First-principles data

α-cristobalite SiO$_{2}$(101) with 4.9 × 10^14 cm⁻² single silanols, after adsorbing 4.9 × 10^14 cm⁻² HCl, in-plane supercell area: 1.63 nm2
functional: r2SCAN+rVV10
remark: from a provisional projection
arithmetic mean of the Cl-H ICOHP over added Cl atoms bonded to 1 H: -6.91 eV
⟨ICOBI⟩(Cl–H), added Cl, CN_H = 1: 0.76